Computed values

Bi₂₄Cu₇FeO₄₈ in C2
functional: r²SCAN+U
V/N: 15 A^3/atom

Sr₆Te₂O₁₃ in P1
functional: r2SCAN
V/N: 16 A^3/atom

ZnAlON in P4₁
functional: r2SCAN
V/N: 12 A^3/atom

Pt₂ZnGa in I4/mmm
functional: r2SCAN
V/N: 14 A^3/atom

Sr₄ThC₉ in Im3̄m
functional: r2SCAN
V/N: 17 A^3/atom

CdBe₄Te₅ in I4̄m2
functional: r²SCAN+rVV10
V/N: 25 A^3/atom

Y4MgS7 in C2/m
functional: r2SCAN
V/N: 22 A^3/atom

AlNbTe₂Br₅ in C2/m
functional: r²SCAN+rVV10
V/N: 33 A^3/atom

Ta₆V₁₃WS₃₈ in P3̄
functional: r2SCAN
V/N: 19 A^3/atom

NaPt₃In₅Ga in P3̄m1
functional: r²SCAN+rVV10
V/N: 23 A^3/atom

Hf₄AgHg in P4/mmm
functional: r²SCAN+rVV10
V/N: 21 A^3/atom

Li₈PbHg₄Sn₃Te₁₆ in P4̄
functional: r²SCAN+rVV10
V/N: 33 A^3/atom

Ba2PI in R-3m
functional: HSE06
V/N: 41 A^3/atom

Cu2CdSiSe2S2 in Pmn21
functional: r²SCAN+rVV10
V/N: 20 A^3/atom

Lu2Al47B98 in P6/m
functional: r2SCAN
V/N: 9 A^3/atom

Mg₂NBr in Pna2₁
functional: r2SCAN
V/N: 19 A^3/atom